rhombohedral Ag3 Cs3 Sb2 (R3̄m), temperature: 600, doping: 20; a constant relaxation time in r²SCAN with spin-orbit coupling; Seebeck coefficient at 600 K and an electron concentration of 10²⁰ cm⁻³ in the constant relaxation time approximation -196 μV/K; S (p-type, 10²⁰ cm⁻³, 600 K, constant τ) 301 μV/K